Simulation summary

Within DFT (r2SCAN), a neutral vacancy on the Cr sublattice (site 1 of 2) in ScAgCr2O8 [No. 119] (simulation box of 36 atoms) is found to have a total magnetic moment per cell of 4 μB and a highest spin magnetic moment among all atomic sites of 0.638 μB.

Cu8Li3Zn3 [No. 12] was studied in hybrid DFT (HSE06) (remark: doubtful: it includes the strain energy of another functional's geometry), where its ΔH_mix relative to Cu4Zn3 (Immm) and Cu4Li3 (Immm) equals -39.83 meV/atom.

Si substituting for P (site 2 of 3) in In5GaP6 [No. 1] (1/18 substitution) was studied in DFT (r2SCAN), where its substitution energy E_sub equals 1.94 eV.

Within SOGGA, a two-dimensional structure of AcFBrI (remark: doubtful) is found to have an ionization energy of 6.62 eV.

C substituting for P in BeGePAs [No. 9] (1/8 substitution) was studied in DFT-PBEsol, where its substitution energy E_sub equals 2.36 eV.

Within DFT (r2SCAN), the (010) surface plane of Mo6Ag [No. 69] (6.6 Å thick film) is found to have a surface formation energy of 2.64 J m⁻².

Si substituting for C in Ti2TlC MAX phase (1/8 substitution) was studied in DFT-PBEsol, where its substitution energy E_sub equals 2.88 eV.

Within hybrid DFT (HSE06), a (11-20)-oriented film of Ca2LaAg2Ge2 (thickness ≈ 11 Å, indices referred to the ordered cell) is found to have a WF of 3.22 eV.